DFT results

Crystal; Space group; System; Functional; Remark; Result; experimental value
wurtzite GaN; P63mc; Si on N's site, net spin 1 μB at charge +2 and 2 μB at charge +1, in a metastable form at charge +2; DD-r2SCAN; "one charge is never the lowest (negative U); the same atoms are lower as another defect; such values missed their lab check"; "vertical emission energy if radiative (electron capture at charge +2) 2.47 eV; vertical photoionization energy (electron release from charge +1) 3.49 eV; vertical emission energy if radiative (hole capture at charge +1) 0.20 eV; vertical photoionization energy (hole release from charge +2) 1.22 eV"; -
InGaZnO4 (amorphous, quench rate = 270 K/ps); -; "O atom (bonded to 1 In and 2 Ga; 3.24 Å from the defect) at interstitial H (charge +1; as a hydroxyl; nearest metals Ga at 2.4 Å, Zn at 2.6 Å, Ga at 2.6 Å, In at 2.7 Å and In at 2.7 Å)"; r2SCAN meta-GGA; "not checked against measurements; a learned potential made the glass; without the cell's charged background, about 0.2 eV higher per unit of positive charge; with the core hole its sign may differ"; "initial-state O 1s binding-energy shift (relative to its element's mean in the defect-free film) 0.56 eV; initial-state O 1s binding-energy shift (relative to the same atom without the defect) 0.04 eV"; -
3C-silicon carbide; -; point defect In_C, net charge: +2, number of unpaired electrons: 3; HSE06 (partly with r2SCAN force constants) + T-matrix; "not checked against measurements; the defect's scattering is probably a little low; a weak resonance can come from the cell's size; leaves out scattering by the defect's spin or reorientation; from a small supercell, whose images affect the defect strongly"; resonant phonon-scattering frequency 2.9 THz; -
CHNH* → CH* + NH* on W(110); -; -; r2SCAN+rVV10//rev-vdW-DF2; the same calculation in rev-vdW-DF2 missed its lab check; activation barrier from the adsorbed reactant 0.57 eV; -
(2×1)-O/Mo(110) with 1/2 ML of O at 3-fold sites; -; reaction WF6 → WF5* + F* (dissociative adsorption), 1.12 nm² slab cell; transition-state theory on rev-vdW-DF2//r2SCAN+rVV10; "r2SCAN+rVV10 missed its lab check on barriers; a structure isn't fully relaxed"; "log10 of the rate constant of crossing the barrier in s⁻¹ (from the adsorbed state, 300 °C) 11.7; log10 of the rate constant of crossing the barrier in s⁻¹ (from the adsorbed state, 400 °C) 11.8"; -
gaseous Sn(NEtMe)2; -; name: bis(ethylmethylamido)tin; binary-encounter-Bethe (BEB) theory on Hartree-Fock orbitals with an ωB97M-V threshold; not checked against measurements; "total electron-impact ionization cross section at 50 eV 23.8 Å²; total electron-impact ionization cross section at 70 eV 25.0 Å²; total electron-impact ionization cross section at 100 eV 24.1 Å²; total electron-impact ionization cross section at 200 eV 18.9 Å²; total electron-impact ionization cross section at 500 eV 11.0 Å²; total electron-impact ionization cross section at 1000 eV 6.63 Å²"; -
AlCl3 on clean Ge(111)-(2×2) with adatoms and rest atoms; -; molecular adsorption, coverage 0.60 nm⁻²; RPBE-D3//r2SCAN+rVV10; the same calculation in r2SCAN+rVV10 missed its lab check; adsorption energy (against half a free Al2Cl6 molecule) -0.93 eV; -
dissociation of adsorbed Al(Me-amd)Cl2 into adsorbed AlCl2 and adsorbed Me-amd on the Al/Ni-terminated (110) surface of NiAl; -; Me-amd: N,N'-dimethylacetamidinate; harmonic transition-state theory on r2SCAN+rVV10//rev-vdW-DF2; the same calculation in rev-vdW-DF2 missed its lab check on barriers; "log10 of the forward rate constant in s⁻¹ (200 °C) 9.2; log10 of the forward rate constant in s⁻¹ (300 °C) 9.6; log10 of the forward rate constant in s⁻¹ (400 °C) 10.0; log10 of the backward rate constant in s⁻¹ (300 °C, per site at unit coverages) 12.0; log10 of the reaction probability per collision from the gas (300 °C) 0.0"; -
2H-phase WSe2 (P63/mmc) with 2.08% As-for-Se substitution (dopant concentration 6.7×10²⁰ cm⁻³); -; neutral dopants periodically arranged in the layered bulk, cell fixed to the undoped r2SCAN+rVV10 one, spin-orbit interaction omitted; TASK on r2SCAN+rVV10 geometries; the same calculation in HSE06 missed its lab check; theoretical change in the band gap on doping (between the host-like band edges) -0.062 eV; -
a-Al2O3 (F coverage: 7.2 nm⁻²); -; reaction F* + RuO4 → RuO4F* (bound by one of its O in the place of that F), 1.11 nm² supercell, gas pressure 10 Pa; transition-state theory on HSE06-D3(BJ)//r2SCAN+rVV10; "r2SCAN+rVV10 missed its lab check on sticking probabilities; one patch of a glass that a learned potential made; the product can fall back, so it assumes a further step that takes 1 s; the slab has a lower form"; "log10 of the net rate per site in s⁻¹, ignoring competing reactions (150 °C) -12.7; log10 of the net rate per site in s⁻¹, ignoring competing reactions (250 °C) -12.7; log10 of the net rate per site in s⁻¹, ignoring competing reactions (350 °C) -12.7; log10 of the net rate per site in s⁻¹, ignoring competing reactions (450 °C) -12.7"; -
amorphous phase of In-Ga-Zn-O with 4:1:1 cation stoichiometry; -; "In atom (bonded to 6 O; to 5 O without the defect; 2.72 Å from the defect) at interstitial H (charge +1; as a hydroxyl; nearest metals In at 2.7 Å, In at 2.7 Å, In at 2.8 Å, In at 3.0 Å and In at 3.1 Å)"; LAK on r2SCAN geometries; "such values missed their lab check, which had only other elements; a learned potential made the glass; the structure isn't a minimum in HSE06; includes a lasting rearrangement of the glass; the sign means little, as η is near 1"; quadrupole coupling C_Q of ¹¹⁵In -100 MHz; -
N_O in amorphous In-Zn oxide (In:Zn = 1:5); -; charge 0, with N bonded to Zn at 1.95 Å, Zn at 1.97 Å, Zn at 2.00 Å, Zn at 2.12 Å; r2SCAN meta-GGA; a learned potential made the glass; Bader charge of that N -1.23 e; -
isolated neutral Zn–Zr atom pair; -; lowest state found, classical two-body scattering using the repulsive portion of V(R), COM collision energy; scalar-relativistic PBE0; not checked against measurements; "momentum-transfer cross section (at 100 eV) 4.09 Å²; momentum-transfer cross section (at 300 eV) 2.51 Å²; momentum-transfer cross section (at 1000 eV) 1.40 Å²; momentum-transfer cross section (at 3000 eV) 0.746 Å²"; -
gallium arsenide; No. 216; with an isotropic external pressure maintained at 8 GPa; DFT (PBEsol); -; lattice constant a 5.488 Å; GaAs (zincblende, F-43m) at ambient pressure: a = 5.65 Å (298 K)
cyclo[CH(SiI3)CHCHCHCH]* → Cp* + SiI3* on Ni-terminated δ-Ni2Si(100) (* = adsorbed, axes b < a < c); -; -; harmonic transition-state theory on rev-vdW-DF2; this method missed its lab check on barriers; "log10 of the forward rate constant in s⁻¹ (200 °C) 7.6; log10 of the forward rate constant in s⁻¹ (300 °C) 8.7; log10 of the forward rate constant in s⁻¹ (400 °C) 9.5; log10 of the backward rate constant in s⁻¹ (300 °C, per site at unit coverages) -5.3; log10 of the reaction probability per collision from the gas (300 °C) 0.0"; -
a-HfO2 surface, F surface density 6.7 nm⁻²; -; reaction Hf(C2H5)* + F* + C2H6(g) → Hf(C2H5)2* + HF(g) at a top Hf atom (originally bonded to 5 F and 1 O), lateral cell area of 1.19 nm²; r2SCAN+rVV10; "not checked against measurements; a state may be metastable; one patch of a glass that a learned potential made; the surface is metastable, as it has a lower form"; reaction energy of the ligand's uptake 2.71 eV; -
gaseous WOCl3(OH2); -; name: aquatrichlorooxotungsten; ωB97M-V//ωB97X-D3(BJ); not checked against measurements; adiabatic ionization energy 8.12 eV; -
a shorted capacitor of tetragonal (P4mm) BaTiO3 (001) between TiC(001) electrodes; -; 17 cation planes thick, ending in TiO2, rock-salt TiC strained to fit the film, abrupt single-domain model, planes counted from the interface that the polarization points away from; r2SCAN+rVV10; "not checked against measurements; the electrode is strained by up to 8.2%"; "mean cation Bader charge in cation plane 7 2.30 e; mean cation Bader charge in cation plane 8 1.56 e; mean cation Bader charge in cation plane 9 2.30 e; mean cation Bader charge in cation plane 10 1.56 e; mean cation Bader charge in cation plane 11 2.30 e; mean cation Bader charge in cation plane 12 1.56 e"; -
the reaction SiFI2* → SiFI* + I* on Si-terminated C49-TiSi2(021) (axes a < c < b); -; -; RPBE//rev-vdW-DF2; no saddle, as the path falls straight to the products; energy of the proposed path's top above the adsorbed reactant 0.15 eV; -
La2O3(0001) (hexagonal, hydroxylated, 10.0 OH/nm²); -; reaction O-H* + HfCl4 → O-HfCl3* + HCl, lateral cell area: 1.20 nm²; r2SCAN+rVV10; "other bonds change too; the saddle may be that of another motion; the slab has a lower form; the surface has many forms, and lower ones may exist"; "Bader charge of the reacting Hf atom at the transition state 2.49 e; Bader charge of the reacting Cl atom at the transition state -0.32 e"; -
amorphous Si3N4 with 4.3 NH2 and 4.3 NH per 100 Å² of surface; -; "tetrakis(dimethylamido)hafnium adsorbed on a full inhibitor layer of butyltrihydroxysilane (bound by Si(nBu)(OH)3 + NH2* → SiC4H11O3* + NH3; 3.4 per nm²), less one molecule per cell,, 1.16 nm² supercell, gas pressure 10 Pa"; transition-state theory on rev-vdW-DF2//r2SCAN+rVV10; "not checked against measurements; one patch of a glass that a learned potential made; the reference layer relaxed to a lower form; the slab has a lower form; with estimated vibrations"; log10 of the equilibrium fractional coverage by the intact molecule, ignoring reactions (250 °C) -4.6; -
anatase titanium dioxide; -; point defect Al_Ti, charge 0, spin 1/2, about Cs symmetry, nucleus: Ti with 6 O at 1.88 to 2.28 Å, 2.28 Å from the atom with the most spin; PBEsol on HSE06 geometries; a lower, rearranged state exists; "isotropic ⁴⁷Ti hyperfine coupling a 1.57 MHz; axial ⁴⁷Ti hyperfine coupling b (A∥ = a + 2b) 0.06 MHz; quadrupole coupling eQVzz/h of ⁴⁷Ti 23.7 MHz; net spin on the atom (in its Voronoi cell) -0.010 electrons"; -
HF* → F* + H* on the Si-terminated IrSi(011) surface (b < a < c setting); -; -; harmonic transition-state theory on optB88-vdW//rev-vdW-DF2; the same calculation in rev-vdW-DF2 missed its lab check on barriers; "log10 of the forward rate constant in s⁻¹ (200 °C) 10.0; log10 of the forward rate constant in s⁻¹ (300 °C) 10.2; log10 of the forward rate constant in s⁻¹ (400 °C) 10.4; log10 of the backward rate constant in s⁻¹ (300 °C, per site at unit coverages) -3.1; log10 of the reaction probability per collision from the gas (300 °C) -1.1"; -
HfI3 adsorbate on the Si termination of HfSi(210) (axis convention b < c < a); -; -; detailed balance with unit sticking on r2SCAN+rVV10//rev-vdW-DF2; the same calculation in rev-vdW-DF2 missed its lab check on binding energies; "log10 of the desorption rate constant in s⁻¹ (200 °C) -29.5; log10 of the desorption rate constant in s⁻¹ (300 °C) -21.3; log10 of the desorption rate constant in s⁻¹ (400 °C) -15.5"; -